First-principles data

Q: What does r²SCAN+rVV10 give for PmTeCl (P4/nmm)?
A: The valence-band hole effective mass within the ab plane is 0.30 m_0 and the hole effective mass along the c axis is 2.4 m_0.

Q: What does r²SCAN+rVV10 give for rhombohedral Pb2SeS (R-3m)?
A: The avg. Bader charge (Pb) is 1.00 e, the avg. Bader charge (Se) is -0.95 e and the avg. Bader charge (S) is -1.05 e.